DFT results

## non-crystalline SiO2 carrying 4.1 Si-CH3 terminations per nm² of surface, O atom (in a molecule with no bond to the surface; bonded to C and Si; one of 3 alike) of intact adsorbed (3-aminopropyl)triethoxysilane, coverage 0.69 per nm²
r²SCAN on r²SCAN+rVV10 geometries results
remark: one small patch, and a learned potential made the glass
O Bader charge (ground state): -1.40 e
atoms-in-molecules (AIM) charge on O with the core vacancy present and its charge counted: -0.79 e
increase in the adsorbate's Bader electron population with the core hole (an overestimate of the charge transfer): 0.05
peak-to-peak variation of the initial-state oxygen 1s shift among like atoms: 0.07 eV